{"formula": "BeZnSi2Sb3P", "sg": "P1", "xc": "evGW0@r²SCAN", "theoretical minimum direct energy gap [eV]": 1.322}